compound  space group  functional  plasma energy [eV]  RMS Fermi velocity [×10⁵ m/s]  ρλ [×10⁻¹⁶ Ω m²]  minimum plasma energy ħω_p [eV]  plasma frequency along the direction where it is highest [eV]  ρ$_{0λ}$ along the best axis [×10⁻¹⁶ Ω m²]
Mg-Zr-Cu compound Mg$_{3}$ZrCu$_{8}$  P3m1, No. 156  r2SCAN meta-GGA  3.70  3.59  14.1  3.18  3.94  13.0
zirconium telluride Zr$_{3}$Te$_{4}$  C2/m, No. 12  r2SCAN+rVV10  2.12  3.03  35.8  1.34  2.51  25.9
Sr-Mg-Zn compound SrMgZn  P2$_{1}$/c, No. 14  r2SCAN meta-GGA  3.21  4.20  21.8  2.66  3.78  16.6
Mg-Au-Zn compound MgAu$_{4}$Zn$_{3}$  P4/mmm, No. 123  r2SCAN meta-GGA  8.63  14.2  9.53  8.33  8.77  9.22
titanium vanadium aluminum carbide TiV$_{3}$Al$_{2}$C$_{2}$  P3m1, No. 156  r2SCAN meta-GGA  3.21  2.98  16.1  1.76  3.73  12.3
NbVCSe2  P3m1  r2SCAN+rVV10  2.41  4.16  36.9  0.66  2.91  25.3
Y4RuPd  C2/c  r2SCAN meta-GGA  2.06  2.34  29.3  1.86  2.16  27.1
Cu3Si  P63/mmc  r2SCAN meta-GGA  6.50  9.03  10.7  5.48  6.95  9.55